{"formula": "transition state for the gas-phase protolysis reaction InH2(CH3) + H2 → InH3 + CH4", "case": "singlet path", "xc": "ωB97X-D3(BJ)", "In-C distance (breaking bond) [Å]": 2.39, "In-C Mayer bond order (breaking bond)": 0.57, "H-H distance (breaking bond) [Å]": 1.06, "H-H Mayer bond order (breaking bond)": 0.42, "In-H distance (forming bond) [Å]": 1.96, "In-H Mayer bond order (forming bond)": 0.45}